r²SCAN predicts that Li4Al3Si3O12Cl (P-43n) has a Kurtz–Perry effective second-harmonic generation coefficient dKP of 0.18 pm/V, a d_max for E(2ω) ∥ E(ω) of 0.24 pm/V, a refractive index of 1.537 and a Miller coefficient of 0.070 pm/V.
r²SCAN predicts that K5Nb(CN)8 (I-4) has a Kurtz–Perry effective second-harmonic generation coefficient dKP of 0.52 pm/V, a d_max for E(2ω) ∥ E(ω) of 0.71 pm/V and a Miller coefficient of 0.079 pm/V.
r²SCAN predicts that Sr3Lu4O9 (R32) has a Kurtz–Perry effective second-harmonic generation coefficient dKP of 0.26 pm/V, a d_max for E(2ω) ∥ E(ω) of 0.38 pm/V and a Miller coefficient of 0.013 pm/V.
r²SCAN predicts that half-Heusler LuNiSb has a Kurtz–Perry effective second-harmonic generation coefficient dKP of 183 pm/V, a d_max for E(2ω) ∥ E(ω) of 250 pm/V, a refractive index of 4.094 and a Miller coefficient of 0.047 pm/V.
r²SCAN predicts that Sb4Se3S3 (Pmc21) has a Kurtz–Perry effective second-harmonic generation coefficient dKP of 11.4 pm/V, a d_max for E(2ω) ∥ E(ω) of 19.5 pm/V and a Miller coefficient of 0.006 pm/V.
r²SCAN predicts that Sm3WO6(BO3) (P63) has a Kurtz–Perry effective second-harmonic generation coefficient dKP of 0.53 pm/V, a d_max for E(2ω) ∥ E(ω) of 1.26 pm/V and a Miller coefficient of 0.017 pm/V.
r²SCAN predicts that YAlTe3 (Ama2) has a Kurtz–Perry effective second-harmonic generation coefficient dKP of 14.4 pm/V, a d_max for E(2ω) ∥ E(ω) of 27.6 pm/V and a Miller coefficient of 0.080 pm/V.
r²SCAN gives In2TeSe2 (I41md) a Kurtz–Perry effective second-harmonic generation coefficient dKP of 6.66 pm/V, a d_max for E(2ω) ∥ E(ω) of 15.8 pm/V and a Miller coefficient of 0.055 pm/V.